Relaxed structures from a DFT study of the reaction N2H4 → NHNH2* + H* (dissociative adsorption) on bare monoclinic WO3(001)

They can include metastable forms and reference structures, such as a clean host or a free molecule. Learned potentials proposed many of the starting structures, and made any amorphous part.

A slab (H4N2O96W32), relaxed in r2SCAN+rVV10 with the first 64 atoms held:
134
Lattice="10.4162 0 0 -0.0416 10.4161 0 0 0 30" pbc="T T F"
O 4.424 1.112 6
O 9.318 1.441 6.007
O 9.612 6.32 6
O 4.089 6.649 6.007
W 4.149 1.048 7.661
W 9.277 1.123 7.662
O 8.126 4.812 7.746
O 2.88 4.854 7.699
W 4.048 6.331 7.662
W 9.336 6.256 7.661
O 2.897 10.02 7.746
O 8.067 10.062 7.699
O 2.665 2.281 7.782
O 5.561 5.127 7.781
O 7.852 7.489 7.782
O 0.332 10.335 7.781
O 7.856 2.3 8.171
O 0.109 2.528 8.24
O 5.28 2.561 8.194
O 0.368 5.108 8.168
O 2.628 7.508 8.171
O 5.297 7.737 8.24
O 0.051 7.769 8.194
O 5.555 10.316 8.168
W 1.564 3.659 8.407
W 6.673 3.763 8.408
W 6.751 8.867 8.407
W 1.444 8.971 8.408
O 9.296 0.739 9.964
O 3.805 1.02 9.976
O 4.067 5.947 9.964
O 8.992 6.228 9.976
O 1.916 3.687 10.095
O 6.723 4.072 10.104
O 7.103 8.895 10.095
O 1.494 9.28 10.104
W 4.215 0.994 11.665
W 9.344 1.102 11.664
O 0.459 2.131 11.727
O 5.624 2.179 11.666
O 8.207 2.538 11.728
O 0.05 4.708 11.725
W 9.402 6.202 11.665
W 4.115 6.31 11.664
O 5.646 7.339 11.727
O 0.395 7.387 11.666
O 2.979 7.746 11.728
O 5.237 9.916 11.725
O 3.039 2.491 12.233
O 5.211 4.751 12.222
O 2.626 5.152 12.223
O 8.226 7.699 12.233
O -0.018 9.959 12.222
O 7.813 10.36 12.223
W 1.601 3.622 12.293
W 6.707 3.693 12.293
O 7.883 5.107 12.284
W 6.788 8.83 12.293
W 1.478 8.902 12.293
O 2.654 10.315 12.284
O 4.554 1.029 13.857
O 9.432 1.367 13.868
O 9.741 6.237 13.857
O 4.203 6.575 13.868
O 6.744 3.251 13.976
O 1.202 3.591 13.987
O 1.511 8.454 13.975
O 6.388 8.797 13.987
W 9.472 0.912 15.546
W 4.244 6.121 15.547
W 9.337 6.198 15.546
O 8.259 9.92 15.548
W 4.15 0.987 15.564
O 2.727 2.137 15.62
O 3.065 4.718 15.552
O 8.329 4.666 15.604
O 5.748 5.081 15.611
O 7.903 7.332 15.594
O 3.093 9.875 15.611
O 0.52 10.29 15.609
O 7.977 2.078 16.118
O 5.309 2.494 16.122
O 0.483 5.129 16.111
O 2.741 7.286 16.116
O 0.062 7.699 16.111
O 5.684 10.328 16.114
O 0.138 2.44 16.179
W 6.834 3.506 16.172
W 1.536 3.626 16.177
O 5.319 7.647 16.18
W 1.597 8.71 16.168
W 6.728 8.826 16.167
O 9.47 0.533 17.726
O 3.872 0.934 17.739
O 4.23 5.733 17.725
O 9.009 6.15 17.747
O 1.932 3.634 17.872
O 6.912 3.901 17.869
O 7.171 8.783 17.853
O 1.63 9.072 17.87
W 9.497 0.886 19.414
W 4.259 6.093 19.412
W 9.303 6.235 19.445
W 4.153 1.042 19.473
O 5.355 2.453 19.527
O 5.641 10.251 19.528
O 0.145 2.385 19.588
O 5.338 7.581 19.565
O 8.007 2.069 19.655
O 0.382 5.062 19.713
O 2.762 7.253 19.659
O 0.091 7.619 19.654
O 2.732 2.114 19.977
O 5.64 5.03 20.041
O 3.085 9.906 20.007
O 0.422 10.24 20.043
W 6.877 3.514 20.124
O 8.307 4.739 20.124
O 3.06 4.772 20.135
O 7.932 7.305 20.072
W 1.656 8.721 20.136
W 6.739 8.87 20.106
O 8.264 9.978 20.122
W 1.554 3.65 20.152
N 4.542 0.992 21.768
O 6.716 3.188 21.783
O 1.292 3.53 21.822
O 1.613 8.503 21.817
O 6.346 8.897 21.76
H 5.124 0.184 21.998
H 5.105 1.793 22.059
H 2.783 1.672 22.42
H 2.94 0.063 22.504
N 3.425 0.935 22.703

A slab (H4N2O96W32), relaxed in r2SCAN+rVV10 with the first 64 atoms held:
134
Lattice="10.4162 0 0 -0.0416 10.4161 0 0 0 30" pbc="T T F"
O 4.424 1.112 6
O 9.318 1.441 6.007
O 9.612 6.32 6
O 4.089 6.649 6.007
W 4.149 1.048 7.661
W 9.277 1.123 7.662
O 8.126 4.812 7.746
O 2.88 4.854 7.699
W 4.048 6.331 7.662
W 9.336 6.256 7.661
O 2.897 10.02 7.746
O 8.067 10.062 7.699
O 2.665 2.281 7.782
O 5.561 5.127 7.781
O 7.852 7.489 7.782
O 0.332 10.335 7.781
O 7.856 2.3 8.171
O 0.109 2.528 8.24
O 5.28 2.561 8.194
O 0.368 5.108 8.168
O 2.628 7.508 8.171
O 5.297 7.737 8.24
O 0.051 7.769 8.194
O 5.555 10.316 8.168
W 1.564 3.659 8.407
W 6.673 3.763 8.408
W 6.751 8.867 8.407
W 1.444 8.971 8.408
O 9.296 0.739 9.964
O 3.805 1.02 9.976
O 4.067 5.947 9.964
O 8.992 6.228 9.976
O 1.916 3.687 10.095
O 6.723 4.072 10.104
O 7.103 8.895 10.095
O 1.494 9.28 10.104
W 4.215 0.994 11.665
W 9.344 1.102 11.664
O 0.459 2.131 11.727
O 5.624 2.179 11.666
O 8.207 2.538 11.728
O 0.05 4.708 11.725
W 9.402 6.202 11.665
W 4.115 6.31 11.664
O 5.646 7.339 11.727
O 0.395 7.387 11.666
O 2.979 7.746 11.728
O 5.237 9.916 11.725
O 3.039 2.491 12.233
O 5.211 4.751 12.222
O 2.626 5.152 12.223
O 8.226 7.699 12.233
O -0.018 9.959 12.222
O 7.813 10.36 12.223
W 1.601 3.622 12.293
W 6.707 3.693 12.293
O 7.883 5.107 12.284
W 6.788 8.83 12.293
W 1.478 8.902 12.293
O 2.654 10.315 12.284
O 4.554 1.029 13.857
O 9.432 1.367 13.868
O 9.741 6.237 13.857
O 4.203 6.575 13.868
O 6.736 3.252 13.976
O 1.202 3.597 13.988
O 1.507 8.46 13.977
O 6.384 8.802 13.986
W 4.14 0.991 15.547
O 3.067 4.717 15.545
W 4.238 6.129 15.547
W 9.329 6.201 15.547
W 9.465 0.92 15.565
O 2.716 2.134 15.602
O 8.319 4.675 15.609
O 5.743 5.087 15.606
O 7.903 7.345 15.597
O 3.089 9.876 15.606
O 8.245 9.931 15.556
O 0.512 10.291 15.631
O 7.964 2.095 16.113
O 5.289 2.493 16.121
O 0.484 5.135 16.117
O 2.734 7.284 16.107
O 0.061 7.704 16.125
O 5.664 10.337 16.122
O 0.138 2.454 16.178
W 6.814 3.512 16.17
W 1.536 3.635 16.171
O 5.311 7.653 16.173
W 1.592 8.714 16.175
W 6.718 8.837 16.169
O 9.449 0.589 17.737
O 3.81 0.932 17.731
O 4.235 5.739 17.734
O 9.006 6.147 17.732
O 1.976 3.631 17.859
O 6.854 3.909 17.868
O 7.127 8.791 17.858
O 1.677 9.068 17.879
W 4.18 0.965 19.414
W 4.311 6.041 19.431
W 9.365 6.18 19.418
W 9.558 0.871 19.47
O 0.552 2.057 19.526
O 8.329 2.372 19.549
O 5.657 2.066 19.562
O 0.143 4.701 19.644
O 5.686 7.242 19.639
O 0.443 7.258 19.585
O 3.121 7.522 19.693
O 5.306 9.903 19.654
O 3.115 2.358 20.049
O 8.298 7.568 20.041
O 0.153 9.848 19.983
O 7.963 10.239 20.012
W 6.931 3.468 20.116
W 1.613 3.595 20.121
O 5.373 4.667 20.067
O 2.813 5.034 20.115
O 8.052 4.991 20.14
W 1.696 8.675 20.144
W 6.796 8.81 20.141
O 2.812 10.194 20.141
N 9.498 1.311 21.765
O 6.933 3.089 21.769
O 1.271 3.449 21.78
O 1.594 8.402 21.813
O 6.548 8.757 21.814
H 9.559 2.318 21.915
H 8.58 1.063 22.129
H 0.144 10.189 22.402
H 0.923 1.215 22.505
N 0.046 0.737 22.694

A slab (H4N2O96W32), relaxed in r2SCAN+rVV10 with the first 64 atoms held:
134
Lattice="10.4162 0 0 -0.0416 10.4161 0 0 0 30" pbc="T T F"
O 4.424 1.112 6
O 9.318 1.441 6.007
O 9.612 6.32 6
O 4.089 6.649 6.007
W 4.149 1.048 7.661
W 9.276 1.123 7.662
O 8.126 4.812 7.746
O 2.88 4.854 7.699
W 4.048 6.331 7.662
W 9.336 6.256 7.661
O 2.897 10.02 7.746
O 8.067 10.062 7.699
O 2.665 2.281 7.782
O 5.56 5.126 7.781
O 7.852 7.489 7.782
O 0.332 10.335 7.781
O 7.856 2.3 8.171
O 0.109 2.528 8.24
O 5.28 2.56 8.194
O 0.368 5.108 8.168
O 2.628 7.508 8.171
O 5.297 7.736 8.24
O 0.051 7.768 8.194
O 5.555 10.316 8.168
W 1.564 3.659 8.407
W 6.672 3.763 8.408
W 6.751 8.867 8.407
W 1.444 8.971 8.408
O 9.296 0.739 9.964
O 3.805 1.02 9.976
O 4.067 5.947 9.964
O 8.992 6.228 9.976
O 1.916 3.687 10.095
O 6.723 4.072 10.104
O 7.103 8.895 10.095
O 1.494 9.28 10.104
W 4.214 0.994 11.665
W 9.344 1.102 11.664
O 0.459 2.131 11.727
O 5.624 2.179 11.666
O 8.207 2.538 11.728
O 0.05 4.708 11.725
W 9.402 6.202 11.665
W 4.115 6.31 11.664
O 5.646 7.339 11.727
O 0.395 7.387 11.666
O 2.978 7.746 11.728
O 5.237 9.916 11.725
O 3.039 2.491 12.233
O 5.211 4.751 12.222
O 2.626 5.152 12.223
O 8.226 7.699 12.233
O -0.018 9.959 12.222
O 7.813 10.36 12.223
W 1.601 3.622 12.293
W 6.707 3.694 12.293
O 7.883 5.107 12.284
W 6.788 8.83 12.293
W 1.478 8.902 12.293
O 2.654 10.315 12.284
O 4.554 1.029 13.857
O 9.432 1.367 13.868
O 9.741 6.237 13.857
O 4.203 6.575 13.868
O 6.736 3.251 13.977
O 1.202 3.597 13.988
O 1.508 8.459 13.977
O 6.383 8.802 13.987
W 4.139 0.992 15.547
O 3.067 4.717 15.547
W 4.238 6.127 15.546
W 9.329 6.203 15.547
W 9.466 0.918 15.565
O 2.716 2.135 15.602
O 8.319 4.677 15.609
O 5.743 5.086 15.603
O 7.903 7.346 15.597
O 3.09 9.877 15.604
O 8.243 9.931 15.556
O 0.513 10.291 15.629
O 7.965 2.097 16.115
O 5.289 2.493 16.121
O 0.483 5.136 16.116
O 2.734 7.282 16.108
O 0.063 7.705 16.126
O 5.664 10.336 16.123
O 0.137 2.454 16.177
W 6.815 3.512 16.168
W 1.534 3.636 16.171
O 5.31 7.652 16.172
W 1.595 8.713 16.176
W 6.716 8.836 16.169
O 9.452 0.585 17.732
O 3.811 0.931 17.729
O 4.24 5.738 17.739
O 9.009 6.15 17.731
O 1.97 3.633 17.859
O 6.853 3.915 17.865
O 7.121 8.786 17.86
O 1.684 9.07 17.878
W 4.183 0.978 19.412
W 4.308 6.027 19.438
W 9.371 6.194 19.417
W 9.551 0.856 19.47
O 0.54 2.065 19.531
O 5.664 2.065 19.548
O 8.336 2.383 19.522
O 0.447 7.268 19.573
O 0.141 4.711 19.659
O 5.685 7.236 19.661
O 3.125 7.517 19.702
O 5.306 9.902 19.662
O 3.113 2.358 20.039
O 8.302 7.578 20.039
O 0.166 9.854 19.975
O 7.958 10.241 19.994
W 6.95 3.472 20.101
W 1.597 3.589 20.126
O 5.376 4.658 20.069
O 2.812 5.026 20.112
O 8.05 5.002 20.135
W 1.71 8.681 20.146
W 6.783 8.806 20.136
O 2.824 10.192 20.147
N 9.489 1.247 21.762
O 6.966 3.064 21.752
O 1.277 3.436 21.787
O 1.583 8.403 21.813
O 6.571 8.771 21.818
H 8.676 1.824 21.989
H 10.285 1.816 22.055
H 10.127 9.901 22.408
H 8.519 10.065 22.509
N 9.437 0.13 22.698

A slab (H4N2O96W32), relaxed in r2SCAN+rVV10 with the first 64 atoms held:
134
Lattice="10.4162 0 0 -0.0416 10.4161 0 0 0 30" pbc="T T F"
O 4.424 1.112 6
O 9.318 1.441 6.007
O 9.612 6.32 6
O 4.089 6.649 6.007
W 4.149 1.048 7.661
W 9.277 1.123 7.662
O 8.126 4.812 7.746
O 2.88 4.854 7.699
W 4.048 6.331 7.662
W 9.336 6.256 7.661
O 2.897 10.02 7.746
O 8.067 10.062 7.699
O 2.665 2.281 7.782
O 5.561 5.127 7.781
O 7.852 7.489 7.782
O 0.332 10.335 7.781
O 7.856 2.3 8.171
O 0.109 2.528 8.24
O 5.28 2.561 8.194
O 0.368 5.108 8.168
O 2.628 7.508 8.171
O 5.297 7.737 8.24
O 0.051 7.769 8.194
O 5.555 10.316 8.168
W 1.564 3.659 8.407
W 6.673 3.763 8.408
W 6.751 8.867 8.407
W 1.444 8.971 8.408
O 9.296 0.739 9.964
O 3.805 1.02 9.976
O 4.067 5.947 9.964
O 8.992 6.228 9.976
O 1.916 3.687 10.095
O 6.723 4.072 10.104
O 7.103 8.895 10.095
O 1.494 9.28 10.104
W 4.215 0.994 11.665
W 9.344 1.102 11.664
O 0.459 2.131 11.727
O 5.624 2.179 11.666
O 8.207 2.538 11.728
O 0.05 4.708 11.725
W 9.402 6.202 11.665
W 4.115 6.31 11.664
O 5.646 7.339 11.727
O 0.395 7.387 11.666
O 2.979 7.746 11.728
O 5.237 9.916 11.725
O 3.039 2.491 12.233
O 5.211 4.751 12.222
O 2.626 5.152 12.223
O 8.226 7.699 12.233
O -0.018 9.959 12.222
O 7.813 10.36 12.223
W 1.601 3.622 12.293
W 6.707 3.693 12.293
O 7.883 5.107 12.284
W 6.788 8.83 12.293
W 1.478 8.902 12.293
O 2.654 10.315 12.284
O 4.554 1.029 13.857
O 9.432 1.367 13.868
O 9.741 6.237 13.857
O 4.203 6.575 13.868
O 6.745 3.25 13.976
O 1.196 3.594 13.987
O 1.519 8.464 13.977
O 6.382 8.805 13.986
W 9.472 0.917 15.548
W 4.147 0.995 15.544
O 3.075 4.711 15.548
W 4.246 6.127 15.547
O 8.249 9.931 15.54
O 2.703 2.116 15.555
O 8.326 4.668 15.635
O 5.753 5.088 15.6
W 9.337 6.203 15.57
O 7.909 7.344 15.605
O 3.1 9.875 15.623
O 0.516 10.294 15.616
O 7.959 2.081 16.12
O 5.279 2.503 16.098
O 0.498 5.111 16.138
O 2.742 7.286 16.116
O 0.077 7.706 16.105
O 5.666 10.346 16.119
O 0.121 2.447 16.185
W 6.82 3.509 16.166
W 1.552 3.612 16.154
O 5.319 7.658 16.167
W 1.604 8.716 16.176
W 6.722 8.842 16.164
O 9.445 0.526 17.717
O 3.795 1.001 17.74
O 4.259 5.762 17.707
O 9.057 6.195 17.749
O 2.023 3.504 17.832
O 6.833 3.869 17.872
O 7.126 8.84 17.853
O 1.657 9.091 17.878
H 9.974 3.886 18.74
O 0.08 4.515 19.26
W 9.468 0.835 19.414
W 4.158 0.948 19.424
W 4.262 6.074 19.404
W 9.329 6.272 19.498
O 0.487 7.254 19.549
O 8.345 2.374 19.593
O 5.677 7.27 19.64
O 5.302 9.937 19.591
O 0.506 2.009 19.667
O 5.634 2.085 19.665
O 3.127 7.564 19.673
O 2.741 5.043 19.963
O 8.001 5.02 20.028
O 8.267 7.682 19.97
O 0.122 9.87 20.033
W 1.656 3.507 20.109
W 6.865 3.492 20.122
O 5.339 4.707 20.086
W 1.651 8.693 20.145
W 6.735 8.816 20.143
O 2.801 10.213 20.138
O 7.954 10.294 20.087
O 3.12 2.36 20.177
N 9.911 5.965 21.57
O 1.246 3.667 21.75
O 6.975 3.26 21.806
O 1.583 8.336 21.804
O 6.466 8.758 21.812
H 0.387 6.329 21.905
H 8.51 4.693 22.185
N 9.358 5.179 22.462
H 9.947 4.753 23.165

A slab (H4N2O96W32, net moment 1 μB), relaxed in r2SCAN+rVV10 with the first 64 atoms held:
134
Lattice="10.4162 0 0 -0.0416 10.4161 0 0 0 30" pbc="T T F"
O 4.424 1.112 6
O 9.318 1.441 6.007
O 9.612 6.32 6
O 4.089 6.649 6.007
W 4.149 1.048 7.661
W 9.277 1.123 7.662
O 8.126 4.812 7.746
O 2.88 4.854 7.699
W 4.048 6.331 7.662
W 9.336 6.256 7.661
O 2.897 10.02 7.746
O 8.067 10.062 7.699
O 2.665 2.281 7.782
O 5.561 5.127 7.781
O 7.852 7.489 7.782
O 0.332 10.335 7.781
O 7.856 2.3 8.171
O 0.109 2.528 8.24
O 5.28 2.561 8.194
O 0.368 5.108 8.168
O 2.628 7.508 8.171
O 5.297 7.737 8.24
O 0.051 7.769 8.194
O 5.555 10.316 8.168
W 1.564 3.659 8.407
W 6.673 3.763 8.408
W 6.751 8.867 8.407
W 1.444 8.971 8.408
O 9.296 0.739 9.964
O 3.805 1.02 9.976
O 4.067 5.947 9.964
O 8.992 6.228 9.976
O 1.916 3.687 10.095
O 6.723 4.072 10.104
O 7.103 8.895 10.095
O 1.494 9.28 10.104
W 4.215 0.994 11.665
W 9.344 1.102 11.664
O 0.459 2.131 11.727
O 5.624 2.179 11.666
O 8.207 2.538 11.728
O 0.05 4.708 11.725
W 9.402 6.202 11.665
W 4.115 6.31 11.664
O 5.646 7.339 11.727
O 0.395 7.387 11.666
O 2.979 7.746 11.728
O 5.237 9.916 11.725
O 3.039 2.491 12.233
O 5.211 4.751 12.222
O 2.626 5.152 12.223
O 8.226 7.699 12.233
O -0.018 9.959 12.222
O 7.813 10.36 12.223
W 1.601 3.622 12.293
W 6.707 3.693 12.293
O 7.883 5.107 12.284
W 6.788 8.83 12.293
W 1.478 8.902 12.293
O 2.654 10.315 12.284
O 4.554 1.029 13.857
O 9.432 1.367 13.868
O 9.741 6.237 13.857
O 4.203 6.575 13.868
O 6.748 3.25 13.977
O 1.202 3.598 13.988
O 1.52 8.463 13.976
O 6.386 8.805 13.987
W 9.475 0.917 15.548
W 4.146 1 15.545
W 4.248 6.126 15.547
O 8.251 9.93 15.55
O 2.707 2.124 15.57
O 3.075 4.714 15.563
O 8.329 4.671 15.637
O 5.754 5.088 15.598
W 9.338 6.206 15.566
O 7.91 7.344 15.607
O 3.101 9.879 15.623
O 0.519 10.294 15.611
O 7.963 2.082 16.122
O 5.285 2.503 16.096
O 0.497 5.121 16.14
O 2.743 7.287 16.119
O 0.077 7.709 16.104
O 5.668 10.346 16.122
O 0.124 2.449 16.175
W 6.825 3.509 16.166
W 1.543 3.619 16.17
O 5.32 7.659 16.164
W 1.607 8.717 16.174
W 6.721 8.844 16.169
O 9.467 0.54 17.717
O 3.809 0.997 17.741
O 4.276 5.771 17.715
O 9.062 6.202 17.755
O 2.001 3.515 17.851
O 6.831 3.872 17.872
O 7.125 8.827 17.859
O 1.657 9.093 17.876
H 9.782 3.786 19.209
W 9.478 0.837 19.416
W 4.175 0.942 19.423
O 0.03 4.481 19.391
W 4.262 6.074 19.412
W 9.336 6.277 19.491
O 0.501 7.239 19.533
O 8.398 2.418 19.585
O 5.304 9.921 19.602
O 0.533 1.989 19.711
O 5.663 2.074 19.652
O 5.691 7.259 19.676
O 3.138 7.568 19.662
O 2.736 5.041 19.962
O 7.985 5.04 20.022
O 8.297 7.689 19.989
O 0.121 9.857 20.028
W 1.677 3.494 20.142
W 6.863 3.5 20.119
O 5.334 4.695 20.095
W 1.657 8.694 20.135
W 6.742 8.808 20.15
O 2.801 10.216 20.128
O 7.957 10.309 20.059
O 3.154 2.36 20.184
N 9.889 6.031 21.631
O 6.987 3.251 21.798
O 1.304 3.641 21.791
O 1.591 8.333 21.794
O 6.5 8.786 21.823
H 0.319 6.459 22.005
H 8.524 4.697 22.206
N 9.311 5.255 22.52
H 9.851 4.92 23.305

A slab (H4N2O96W32), relaxed in r2SCAN+rVV10 with the first 64 atoms held:
134
Lattice="10.4162 0 0 -0.0416 10.4161 0 0 0 30" pbc="T T F"
O 4.424 1.112 6
O 9.318 1.441 6.007
O 9.612 6.32 6
O 4.089 6.649 6.007
W 4.149 1.048 7.661
W 9.277 1.123 7.662
O 8.126 4.812 7.746
O 2.88 4.854 7.699
W 4.048 6.331 7.662
W 9.336 6.256 7.661
O 2.897 10.02 7.746
O 8.067 10.062 7.699
O 2.665 2.281 7.782
O 5.561 5.127 7.781
O 7.852 7.489 7.782
O 0.332 10.335 7.781
O 7.856 2.3 8.171
O 0.109 2.528 8.24
O 5.28 2.561 8.194
O 0.368 5.108 8.168
O 2.628 7.508 8.171
O 5.297 7.737 8.24
O 0.051 7.769 8.194
O 5.555 10.316 8.168
W 1.564 3.659 8.407
W 6.673 3.763 8.408
W 6.751 8.867 8.407
W 1.444 8.971 8.408
O 9.296 0.739 9.964
O 3.805 1.02 9.976
O 4.067 5.947 9.964
O 8.992 6.228 9.976
O 1.916 3.687 10.095
O 6.723 4.072 10.104
O 7.103 8.895 10.095
O 1.494 9.28 10.104
W 4.215 0.994 11.665
W 9.344 1.102 11.664
O 0.459 2.131 11.727
O 5.624 2.179 11.666
O 8.207 2.538 11.728
O 0.05 4.708 11.725
W 9.402 6.202 11.665
W 4.115 6.31 11.664
O 5.646 7.339 11.727
O 0.395 7.387 11.666
O 2.979 7.746 11.728
O 5.237 9.916 11.725
O 3.039 2.491 12.233
O 5.211 4.751 12.222
O 2.626 5.152 12.223
O 8.226 7.699 12.233
O -0.018 9.959 12.222
O 7.813 10.36 12.223
W 1.601 3.622 12.293
W 6.707 3.693 12.293
O 7.883 5.107 12.284
W 6.788 8.83 12.293
W 1.478 8.902 12.293
O 2.654 10.315 12.284
O 4.554 1.029 13.857
O 9.432 1.367 13.868
O 9.741 6.237 13.857
O 4.203 6.575 13.868
O 6.736 3.232 13.971
O 1.205 3.582 13.987
O 1.501 8.44 13.976
O 6.393 8.793 13.988
W 9.469 0.908 15.545
W 4.163 0.988 15.546
O 3.078 4.692 15.542
W 4.244 6.103 15.542
O 3.12 9.853 15.539
O 2.714 2.103 15.605
O 8.331 4.657 15.596
O 5.758 5.072 15.582
W 9.345 6.178 15.577
O 7.936 7.343 15.628
O 8.253 9.92 15.553
O 0.521 10.285 15.585
O 7.966 2.073 16.108
O 5.284 2.48 16.12
O 0.514 5.116 16.11
O 2.758 7.282 16.112
W 1.64 8.735 16.121
O 5.676 10.326 16.109
O 0.13 2.437 16.175
W 6.825 3.5 16.157
W 1.544 3.603 16.174
O 5.334 7.632 16.17
O 0.111 7.692 16.193
W 6.726 8.818 16.175
O 9.47 0.541 17.707
O 3.787 0.836 17.725
O 4.265 5.707 17.694
O 9.058 6.073 17.748
O 1.73 9.178 17.817
O 1.973 3.559 17.862
O 6.845 3.863 17.852
O 7.112 8.81 17.871
H 0.368 7.522 18.147
O 0.45 7.355 19.104
W 9.476 0.843 19.407
W 4.169 0.887 19.407
W 4.261 6.03 19.391
O 5.632 2.013 19.482
W 9.3 6.009 19.52
O 3.098 7.527 19.524
O 8.3 2.296 19.625
O 0.183 4.672 19.615
O 0.474 2.033 19.699
O 5.655 7.217 19.688
O 5.321 9.88 19.71
O 5.321 4.627 20.047
O 7.931 4.897 20.046
O 8.262 7.53 19.974
W 1.675 8.699 20.028
O 0.157 9.875 20.009
O 3.115 2.296 20.072
W 6.796 3.392 20.129
O 2.8 5.017 20.059
O 8.008 10.205 20.061
W 1.631 3.518 20.161
W 6.806 8.731 20.154
O 2.822 10.146 20.207
N 9.897 6.275 21.536
O 1.508 8.136 21.622
O 6.779 3.058 21.788
O 1.351 3.561 21.831
O 6.641 8.655 21.844
H 0.363 5.883 21.858
H 8.554 7.581 22.206
N 9.392 7.072 22.465
H 10.042 7.528 23.092

A slab (H4N2O96W32, net moment 2 μB), relaxed in r2SCAN+rVV10 with the first 64 atoms held:
134
Lattice="10.4162 0 0 -0.0416 10.4161 0 0 0 30" pbc="T T F"
O 4.424 1.112 6
O 9.318 1.441 6.007
O 9.612 6.32 6
O 4.089 6.649 6.007
W 4.149 1.048 7.661
W 9.277 1.123 7.662
O 8.126 4.812 7.746
O 2.88 4.854 7.699
W 4.048 6.331 7.662
W 9.336 6.256 7.661
O 2.897 10.02 7.746
O 8.067 10.062 7.699
O 2.665 2.281 7.782
O 5.561 5.127 7.781
O 7.852 7.489 7.782
O 0.332 10.335 7.781
O 7.856 2.3 8.171
O 0.109 2.528 8.24
O 5.28 2.561 8.194
O 0.368 5.108 8.168
O 2.628 7.508 8.171
O 5.297 7.737 8.24
O 0.051 7.769 8.194
O 5.555 10.316 8.168
W 1.564 3.659 8.407
W 6.673 3.763 8.408
W 6.751 8.867 8.407
W 1.444 8.971 8.408
O 9.296 0.739 9.964
O 3.805 1.02 9.976
O 4.067 5.947 9.964
O 8.992 6.228 9.976
O 1.916 3.687 10.095
O 6.723 4.072 10.104
O 7.103 8.895 10.095
O 1.494 9.28 10.104
W 4.215 0.994 11.665
W 9.344 1.102 11.664
O 0.459 2.131 11.727
O 5.624 2.179 11.666
O 8.207 2.538 11.728
O 0.05 4.708 11.725
W 9.402 6.202 11.665
W 4.115 6.31 11.664
O 5.646 7.339 11.727
O 0.395 7.387 11.666
O 2.979 7.746 11.728
O 5.237 9.916 11.725
O 3.039 2.491 12.233
O 5.211 4.751 12.222
O 2.626 5.152 12.223
O 8.226 7.699 12.233
O -0.018 9.959 12.222
O 7.813 10.36 12.223
W 1.601 3.622 12.293
W 6.707 3.693 12.293
O 7.883 5.107 12.284
W 6.788 8.83 12.293
W 1.478 8.902 12.293
O 2.654 10.315 12.284
O 4.554 1.029 13.857
O 9.432 1.367 13.868
O 9.741 6.237 13.857
O 4.203 6.575 13.868
O 6.735 3.237 13.972
O 1.204 3.585 13.987
O 1.495 8.441 13.977
O 6.394 8.793 13.988
W 9.465 0.912 15.548
W 4.161 0.985 15.547
O 3.074 4.698 15.544
W 4.242 6.108 15.545
O 3.111 9.857 15.546
O 2.717 2.108 15.604
O 8.329 4.663 15.597
O 5.756 5.073 15.586
W 9.346 6.178 15.568
O 7.938 7.346 15.63
O 8.249 9.924 15.555
O 0.515 10.281 15.59
O 7.966 2.08 16.106
O 5.284 2.482 16.128
O 0.506 5.118 16.116
O 2.755 7.286 16.109
W 1.63 8.735 16.131
O 5.673 10.328 16.111
O 0.132 2.437 16.17
W 6.818 3.503 16.166
W 1.544 3.605 16.175
O 5.333 7.636 16.167
O 0.104 7.683 16.208
W 6.726 8.82 16.179
O 9.466 0.553 17.706
O 3.785 0.842 17.73
O 4.265 5.723 17.695
O 9.032 6.065 17.758
O 1.723 9.17 17.826
O 1.968 3.558 17.861
O 6.857 3.873 17.859
O 7.11 8.807 17.874
H 0.412 7.491 18.186
O 0.445 7.347 19.149
W 9.468 0.846 19.41
W 4.151 0.899 19.416
W 4.251 6.038 19.394
O 5.608 2.04 19.508
W 9.276 6.015 19.505
O 3.09 7.536 19.537
O 8.28 2.288 19.637
O 0.175 4.681 19.597
O 0.455 2.043 19.716
O 5.647 7.243 19.707
O 5.329 9.905 19.73
O 5.345 4.659 20.049
O 2.807 5.016 20.048
O 8.267 7.528 19.994
O 0.164 9.882 20.01
O 3.088 2.299 20.079
O 7.964 4.896 20.084
W 1.672 8.709 20.06
O 8.015 10.193 20.065
W 6.784 3.388 20.151
W 1.611 3.53 20.165
W 6.785 8.74 20.17
O 2.829 10.149 20.229
N 9.928 6.259 21.594
O 1.511 8.155 21.657
O 6.769 3.075 21.812
O 1.333 3.603 21.837
O 6.648 8.668 21.864
H 0.351 5.812 21.956
H 8.571 7.58 22.203
N 9.361 7.018 22.5
H 9.893 7.301 23.311
